Computed values

With r²SCAN, we obtain for TlAgCdS2 (P2/c) an average nearest-neighbor distance at the 6-coordinate Tl site of 3.347 Å.
Calculations on TlNbO4 (P2/c, No. 13) with HSE yield an average nearest-neighbor distance at the 6-coordinate Tl site of 2.258 Å.